Simulation summary

oxygen vacancy (V_O) close to the interface between amorphous Al2O3 and amorphous InGaZn4O7, 0.1 Å into the a-Al2O3 from interface 1 by TASK (remark: one site in one model; shallow levels aren't counted; a nearby site is lower; a lower state of another sort isn't counted; a lower structure may be missing) -> equilibrium trap charge state with EF at Ev of a-InGaZn4O7 2 e, equilibrium defect charge in the n-type limit, EF = EC of amorphous InGaZn4O7 0.00 e
a Zn vacancy with added H near the interface of amorphous HfO2 on amorphous InGaZn4O7, 2.2 Å into the amorphous InGaZn4O7 from interface 1 by HSE (remark: one site in one model; shallow levels aren't counted; the passivant doesn't stay bonded at the defect; the defect moves or rebonds away from this site; includes a wider rearrangement of the stack; its depth differs with its charge) -> equilibrium trap charge state with EF at Ev of a-InGaZn4O7 3 e, equilibrium defect charge in the n-type limit, EF = EC of amorphous InGaZn4O7 -1 e